TaNbCo3Al3 (P4mm), Ni substituting for Co (next to 4 Al, 4 Co and 4 Ta), 1 in 12
functional: DFT (PBEsol)
substitutional energy: -0.05 eV

Hf5Pt3 (P6_3/mcm), neutral Hf-on-Pt antisite, 32-site supercell
functional: r2SCAN+rVV10
near-Fermi-level density of states (DOS, window half-width ≈ 0.4 eV): 0.781 states/eV per atom

lead diselenide (PbSe2) (Pa-3), Te replacing Se, 1-in-16 replacement
functional: AM05
remark: doubtful: it includes the strain energy of another functional's geometry
substitutional energy: 0.24 eV

TiIrZn2 (F-43m), Nb replacing Ti, 1-in-8 replacement
functional: r2SCAN meta-GGA
substitutional energy: 0.59 eV

SrCa2Ir (001) surface (Cmcm), slab thickness = 9.2 Å
functional: r2SCAN meta-GGA
work function Φ: 2.83 eV

Ti3AlC (R-3m), Br replacing C, 1-in-7 replacement
functional: BEEF-vdW
near-Fermi-level density of states (DOS, window half-width ≈ 0.4 eV): 0.874 states/eV per atom

CuGa2AsSe2 (100) surface (Cmc2_1), slab thickness = 11.9 Å
functional: SG4
calculated direct gap E_g,dir: 0.561 eV

Mg8Ag6Sn (0001) surface (R-3), slab thickness = 11.2 Å
functional: optPBE-vdW
remark: doubtful: it includes the strain energy of another functional's geometry
surface energy per unit area: 0.80 J/m2

tetragonal barium molybdate(VI), (001)-oriented surface, slab thickness = 6.3 Å
functional: DFT-LDA
remark: doubtful: it includes the strain energy of another functional's geometry
surface energy per unit area: 0.56 J/m2

InGa6As5Sb2 (Imm2), neutral vacant As site (site 5 of 5), 28-site supercell
functional: r2SCAN meta-GGA
average displacement of first-nearest-neighbor atoms away from the defect site: -0.146 Å
greatest distance moved by any host atom: 1.030 Å

Hf4Ti3CN6 (R3m), Mo replacing Hf (site 4 of 4), x_Mo = 25%
functional: r2SCAN meta-GGA
lattice parameter a: 3.123 Å
unit-cell edge length c: 52.86 Å
mean dopant–neighbour distance over the 6 closest atoms: 2.191 Å
relative change in mean atomic volume: -2.320 %

D03 Fe3Ge, Sn replacing Fe (next to 4 Fe and 4 Ge), 1-in-24 replacement
functional: r2SCAN meta-GGA
near-Fermi-level density of states (DOS, window half-width ≈ 0.4 eV): 0.603 states/eV per atom
electron spin polarization in an energy window around E_F: -43.93 %
cell spin magnetic moment: 56.34 μ_B
largest local spin magnetic moment μ_spin: 2.840 μ_B

Mn3Fe2Si3 (P6_3/mcm)
functional: DFT (PBEsol)
near-Fermi-level density of states (DOS, window half-width ≈ 0.4 eV): 1.076 states/eV per atom
electron spin polarization in an energy window around E_F: -3.08 %
largest local spin magnetic moment μ_spin: 0.816 μ_B

Hf5CuSb3 (P63/mcm), neutral Hf vacancy (7-fold site), 36-atom cell
functional: MS-B86bl
near-Fermi-level density of states (DOS, window half-width ≈ 0.4 eV): 0.572 states/eV per atom

Be2ZnCdSi4P8 (C2)
functional: r2SCAN meta-GGA
calculated density: 3.116 g/cm^3
average nearest-neighbor distance: 2.215 Å
lattice parameter a: 7.491 Å
b: 10.60 Å
unit-cell edge length c: 7.461 Å
conventional unit-cell parameter β: 90.08 degrees

BaCuBSe3 (C2/m), (100) surface, 5.1 Å film
functional: DFT (PBEsol)
ionization potential: 4.01 eV